When PtNi3Ge2 in P4mm, No. 99 is calculated with r2SCAN, the average DOS within approximately ±0.2 eV of the Fermi level is 0.222 states/eV per atom, the direction-averaged ωp is 3.283 eV, the intraband plasma energy for polarisation parallel to the basal plane is 3.452 eV, the c-axis Drude plasma frequency is 2.918 eV, the ⟨ρλ⟩ (orientational average) is 24.57 10⁻¹⁶ Ω m² and the in-plane ρ0 × λ (⊥ c) is 21.67 10⁻¹⁶ Ω m².

When ordered InP0.4As0.4Sb0.2 in Cm, No. 8 (uniaxial strain ∥ [100]: +1.6%) is calculated with optPBE-vdW, the strain energy per atom is 1.796 meV atom⁻¹ and the axial stress under uniaxial loading (tensile positive) is 1.200 GPa.

When WSi in P213, No. 198 is calculated with HSE06, the frequency of the lowest Γ-point optical mode (negative values denote imaginary frequencies) is 66.43 cm⁻¹.

We ran HSE06 on Ru4As6BiP in Cm, No. 8 and found that its calculated band gap is 0.7 eV.